DFT results

We ran r2SCAN on Mn2RhZn (F-43m) and found that its bulk modulus B_0 is 132 GPa. When Zn3CoO4 (Pmn21) is calculated with HSE06, the largest magnitude of the magnetisation integrated over one Co-centred atomic sphere is 2.51 μ_B. When YCo3Sn2 (P6/mmm) is calculated with r2SCAN, the unscreened Drude plasma energy is 2.74 eV, the minimum unscreened plasma energy over polarizations is 2.36 eV, the energy of the lowest plasmon mode is 14.98 eV, the solar absorptance at zero transmittance is 46 %, the visible transmittance T_vis at a film thickness of 10 nm is 27 % and the spectral width of the hyperbolic regime is 0.00 eV. We ran r2SCAN on HfMnCo4 (F-43m) and found that its magnitude of the spin contribution to the hafnium magnetic moment in the presence of SOC is 0.34 μ_B, its magnitude of the spin contribution to the manganese magnetic moment in the presence of SOC is 3.76 μ_B, its magnitude of the spin contribution to the cobalt magnetic moment in the presence of SOC is 1.72 μ_B and its total spin moment (SOC included) is 9.52 μB per formula unit. When Ni4Sn (Imma) is calculated with r2SCAN, the D(E_F) is 0.85 per eV per atom. When Ag3Sn4Te8 (C2/m) is calculated with r²SCAN+rVV10, the minimum silver–tellurium bond distance d_min is 2.94 Å and the minimum tin–tellurium bond distance d_min is 2.96 Å. We ran r2SCAN on Ti5NbRu6 (Immm) and found that its real part ε_1 of the complex permittivity for 633 nm light is 25 and its dielectric loss factor ε″ at 633 nm wavelength is 34. When ScMnFeB2 (I-4m2) is calculated with r2SCAN, the Mn quadrupolar coupling constant C_Q (absolute value) is 14.7 MHz, the max. NQR freq. (Mn) is 4.42 MHz, the electric field gradient V_zz at Fe is 0.50 ×10²¹ V/m², the asymmetry parameter of the electric field gradient at Fe is 0.00, the electric field gradient V_zz at B is 0.29 ×10²¹ V/m² and the asymmetry parameter of the electric field gradient at B is 0.67. We ran r2SCAN on RhIr2Pt (Pmm2) and found that its ρλ along the worst axis is 6.18 ×10⁻¹⁶ Ω m². We ran r2SCAN on CaAg4Al8 (I4/mmm) and found that its real part ε_1 of the complex permittivity for 633 nm light is -9.2 and its dielectric loss factor ε″ at 633 nm wavelength is 38. When Fe4NiPd2Pt2 (C2/m) is calculated with r2SCAN, the spontaneous magnetization is 1.41 T and the P(E_F) is -57 %. When Y2Co2IrB6 (Cmmm) is calculated with r2SCAN, the imaginary part of the interband dielectric function at 0.5 eV is 59, the imaginary part of the interband dielectric function at 0.75 eV is 46, the imaginary part of the interband dielectric function at 1 eV is 31, the imaginary part of the interband dielectric function at 1.25 eV is 29, the imaginary part of the interband dielectric function at 1.5 eV is 25 and the imaginary part of the interband dielectric function at 2 eV is 23. When Ba2Cu2AlF11 (P3_2) is calculated with r2SCAN, the shear elastic modulus is 25.6 GPa, the elastic modulus is 67.7 GPa, the negative ratio of transverse to axial strain is 0.32, the density ρ is 4.89 g/cm³, the B is 61.7 GPa and the elastic anisotropy index Aᵁ is 0.17. We ran r2SCAN on Cr2MnCo (P4mm) and found that its mean interband ε″ (800–2500 nm) is 29. We ran r2SCAN on MgPd7Si2 (I4/mmm) and found that its Pd 4d orbital occupancy per atom is 9.4, its centroid of the occupied Pd 4d PDOS (E_F = 0) is -3.27 eV, its Si 3p orbital occupancy per atom is 2.7 and its centroid of the occupied Si 3p PDOS (E_F = 0) is -4.54 eV. When RbIn(PO4)(OH) (P43212) is calculated with r2SCAN, the m_e* is 0.46 m0.